Computed values

formula	system	method	remark	transition level above valence band of 4H-SiC (-1/-2) [eV]
Si vacancy with added 2 H near the interface of SiO2 on the polar faces of 4H-SiC	interface 1 (SiO2 on the silicon face, (0001), of 4H-SiC), 3.2 Å into the 4H-SiC	DFT-r2SCAN	one site in one model; the same calculation in HSE06 missed its lab check	1.68